DFT results

HSE06 + spin-orbit coupling run on scheelite-type calcium molybdate (space group I41/a), mobile electrons finished: maximum PF/τ at room temperature = 6.5 ×10¹⁰ W/(m K² s), maximum PF/τ at 600 K = 13 ×10¹⁰ W/(m K² s), maximum PF/τ at 900 K = 17 ×10¹⁰ W/(m K² s)
r2SCAN and r2SCAN+rVV10 run on La2GeI2 (space group P-3m1) finished: static relative permittivity = 25.7